{"compound": "Chevrel phase Mo6InS8", "system": "-1.5% biaxial strain in the (0001) plane", "method": "RPBE", "remark": "doubtful", "density of states N(E) averaged over approximately E_F ± 0.4 eV [states/eV per atom]": 0.529}
{"compound": "ZrVP", "space_group": "Pnma", "system": "-1% biaxial strain in the (100) plane", "method": "DFT-PBE", "density of states N(E) averaged over approximately E_F ± 0.4 eV [states/eV per atom]": 0.502}
{"compound": "cubic PbVO3", "space_group": "Pm-3m", "system": "spins ferromagnetic", "method": "WC", "density of states N(E) averaged over approximately E_F ± 0.4 eV [states/eV per atom]": 0.381, "spin polarisation near the Fermi level [%]": 28.46, "highest spin magnetic moment among all atomic sites [μB]": 0.502}
{"compound": "MnO", "space_group": "I-4m2", "method": "DFT-PBE", "remark": "doubtful", "density of states N(E) averaged over approximately E_F ± 0.4 eV [states/eV per atom]": 0.058}
{"compound": "Ta2NbCo9", "space_group": "P-3m1", "system": "at 10 GPa", "method": "DFT (LDA)", "density of states N(E) averaged over approximately E_F ± 0.4 eV [states/eV per atom]": 1.012}
{"compound": "MnP-type FeP", "space_group": "Pnma", "method": "DFT-r2SCAN", "remark": "doubtful: the average over energy may be far from the value at the Fermi level itself, and can even change the other way", "density of states N(E) averaged over approximately E_F ± 0.4 eV [states/eV per atom]": 0.168}
{"compound": "Pt3IrSi4", "space_group": "Cm", "system": "-1.5% uniaxial strain along [001]", "method": "SCAN", "density of states N(E) averaged over approximately E_F ± 0.4 eV [states/eV per atom]": 0.210}
{"compound": "WMo2N3", "space_group": "P-6m2", "system": "-3% uniaxial strain along [0001]", "method": "DFT-PBEsol", "density of states N(E) averaged over approximately E_F ± 0.4 eV [states/eV per atom]": 0.429, "energy difference ΔE with respect to the unstrained lattice [meV atom⁻¹]": 20.34, "uniaxial stress (+ tensile, − compressive) [GPa]": -21.51}
{"compound": "C14 Laves phase NbFe2", "space_group": "P63/mmc", "system": "-3% biaxial strain in the (0001) plane", "method": "DFT-PBE", "remark": "doubtful", "density of states N(E) averaged over approximately E_F ± 0.4 eV [states/eV per atom]": 1.218, "spin polarisation near the Fermi level [%]": 6.97, "highest spin magnetic moment among all atomic sites [μB]": 0.918}
{"compound": "Ti3V2S2Se8", "space_group": "P3m1", "method": "DFT-r2SCAN", "density of states N(E) averaged over approximately E_F ± 0.4 eV [states/eV per atom]": 0.373, "spin polarisation near the Fermi level [%]": 45.77, "highest spin magnetic moment among all atomic sites [μB]": 1.313}
{"compound": "ZrSi", "space_group": "Pm-3m", "method": "PW91", "density of states N(E) averaged over approximately E_F ± 0.4 eV [states/eV per atom]": 1.267, "E − E(Cmmm) [meV atom⁻¹]": 215.7}
{"compound": "Pt3LiPd", "space_group": "Cm", "method": "DFT (LDA)", "remark": "doubtful", "density of states N(E) averaged over approximately E_F ± 0.4 eV [states/eV per atom]": 1.044}
{"compound": "ordered Hf0.5Ti0.5OsAs", "space_group": "Amm2", "system": "-0.5% biaxial strain in the (100) plane", "method": "DFT (LDA)", "remark": "doubtful: the average over energy may be far from the value at the Fermi level itself, and can even change the other way", "density of states N(E) averaged over approximately E_F ± 0.4 eV [states/eV per atom]": 0.559}
{"compound": "Ga3Al3NAs5", "space_group": "Pm", "system": "+2.4% uniaxial strain along [001], other dimensions held", "method": "DFT-PBEsol", "density of states N(E) averaged over approximately E_F ± 0.4 eV [states/eV per atom]": 0.040, "energy difference ΔE with respect to the unstrained lattice [meV atom⁻¹]": 5.533, "uniaxial stress (+ tensile, − compressive) [GPa]": 3.571}
{"compound": "Co3NiSi8", "space_group": "C2/m", "system": "+2.4% biaxial strain in the (100) plane", "method": "optB88-vdW", "density of states N(E) averaged over approximately E_F ± 0.4 eV [states/eV per atom]": 0.307}
{"compound": "Ta5V3N8", "space_group": "Fmm2", "system": "+3.38% shear strain between [001] and [100]", "method": "DFT (LDA)", "density of states N(E) averaged over approximately E_F ± 0.4 eV [states/eV per atom]": 0.139}
{"compound": "NaNbO2", "space_group": "P3m1", "method": "DFT-PBE", "density of states N(E) averaged over approximately E_F ± 0.4 eV [states/eV per atom]": 0.441, "total-energy difference E − E(ordered P63/mmc) [meV atom⁻¹]": 569.1}
{"compound": "Fe2CoPt", "space_group": "Amm2", "system": "+3% uniaxial strain along [001]", "method": "DFT-PBE", "density of states N(E) averaged over approximately E_F ± 0.4 eV [states/eV per atom]": 0.982, "spin polarisation near the Fermi level [%]": -56.65, "highest spin magnetic moment among all atomic sites [μB]": 2.880, "energy difference ΔE with respect to the unstrained lattice [meV atom⁻¹]": 1.794, "uniaxial stress (+ tensile, − compressive) [GPa]": 1.371}
{"compound": "Pb2Si6C5Ge3", "space_group": "P3m1", "method": "DFT-r2SCAN", "density of states N(E) averaged over approximately E_F ± 0.4 eV [states/eV per atom]": 0.237}
{"compound": "La2Ni5Cu5", "space_group": "Amm2", "method": "DFT-PBE", "density of states N(E) averaged over approximately E_F ± 0.4 eV [states/eV per atom]": 0.553}
{"compound": "Nb3AlC2", "space_group": "P63/mmc", "method": "WC", "density of states N(E) averaged over approximately E_F ± 0.4 eV [states/eV per atom]": 0.289}
{"compound": "Mo3VSe8", "space_group": "Pmm2", "system": "+3% shear strain between [001] and [010]", "method": "optB88-vdW", "density of states N(E) averaged over approximately E_F ± 0.4 eV [states/eV per atom]": 0.303, "energy difference ΔE with respect to the unstrained lattice [meV atom⁻¹]": 0.612, "shear stress [GPa]": 0.292}
{"compound": "Fe5CdO8", "space_group": "F-43m", "system": "at 3 GPa", "method": "LAK", "density of states N(E) averaged over approximately E_F ± 0.4 eV [states/eV per atom]": 0.324, "spin polarisation near the Fermi level [%]": -47.48, "highest spin magnetic moment among all atomic sites [μB]": 4.010}
{"compound": "FeZnSSe", "space_group": "Cm", "system": "+0.8% biaxial strain in the (001) plane", "method": "DFT-PBE", "remark": "doubtful", "density of states N(E) averaged over approximately E_F ± 0.4 eV [states/eV per atom]": 0.688}